DFT results

* substitutional Cr–Te vacancy complex, with Cr at the Mo site, in freestanding monolayer 2H-MoTe₂: HSE06 (remark: a hybrid suits the metal reservoir poorly; not checked against measurements) formation energy when neutral (from bcc Cr, bcc Mo and solid Te) 2.74 eV
* Ti on W's site beside O on Se's site in free-standing monolayer 2H-WSe2: r2SCAN+rVV10 (remark: not checked against measurements) formation energy when neutral (from hcp Ti, O2 gas, bcc W and solid Se) -2.99 eV
* W substitutional at the Mo site of freestanding single-layer 2H-MoS₂: HSE06 (remark: a lower bound, as the guest's own compounds aren't counted; not checked against measurements) E_f (q = 0, Mo-rich, μ_W = μ(bcc W)) 0.16 eV, E_f (q = 0, S-rich, μ_W = μ(bcc W)) -2.76 eV
* Cl on S's site beside a vacancy of S across the layer in free-standing monolayer 2H-WS2: rev-vdW-DF2 (remark: a lower bound, as the guest's own compounds aren't counted; not checked against measurements) formation energy of the neutral defect under W-rich conditions, with μ_Cl referenced to Cl₂ gas 1.42 eV, formation energy of the neutral defect under S-rich conditions, with μ_Cl referenced to Cl₂ gas 3.91 eV
* Si_Sn in free-standing monolayer 1T-SnS₂: r2SCAN+rVV10 (remark: not checked against measurements) formation energy when neutral (from diamond-structure Si and α-Sn) 0.04 eV
* Cl on S's site in free-standing monolayer GaS: HSE06 (remark: not checked against measurements) formation energy in the neutral charge state with gas-phase Cl₂ and α-S as references 1.40 eV
* Sn_B–H_ad complex in free-standing monolayer h-BN: rev-vdW-DF2 (remark: depends on the cell's size; a lower bound, as the guest's own compounds aren't counted; not checked against measurements) formation energy when neutral (B-rich, with Sn from α-Sn and H from H2 gas) 4.02 eV, formation energy when neutral (N-rich, with Sn from α-Sn and H from H2 gas) 1.47 eV
* O on Se's site in free-standing monolayer SnSe (puckered): rev-vdW-DF2 (remark: not checked against measurements) formation energy of the neutral defect relative to gas-phase O₂ and solid Se -1.38 eV
* Ti on Mo's site beside an adatom of H in free-standing monolayer 2H-MoSe2: rev-vdW-DF2 (remark: the same atoms are lower as another defect; a lower bound, as the guest's own compounds aren't counted; not checked against measurements) E_form (neutral, Mo-rich, Ti ref. hcp Ti, H ref. H₂ gas) 0.19 eV, E_form (neutral, Se-rich, Ti ref. hcp Ti, H ref. H₂ gas) -1.65 eV
* chromium atom replacing molybdenum in a free-standing MoSi₂N₄ monolayer: r2SCAN+rVV10 (remark: not checked against measurements) E_f(q=0), references bcc Cr and bcc Mo 1.06 eV
* Ti_Pt in free-standing monolayer 1T-PtSe₂: rev-vdW-DF2 (remark: not checked against measurements) formation energy when neutral (from hcp Ti and fcc Pt) -1.85 eV
* Bi adsorbed on free-standing single-layer InSe: HSE06 (remark: lacks dispersion, which matters here; not checked against measurements) uncharged defect formation energy with solid bismuth as the reservoir 2.23 eV
* Mn_Hf in free-standing monolayer 1T-HfSe₂: HSE06 (remark: a hybrid suits the metal reservoir poorly; not checked against measurements) formation energy when neutral (from α-Mn and hcp Hf) 3.18 eV
* Ni adatom on freestanding monolayer 1T-SnSe₂: rev-vdW-DF2 (remark: not checked against measurements) neutral defect formation energy referenced to fcc Ni 0.08 eV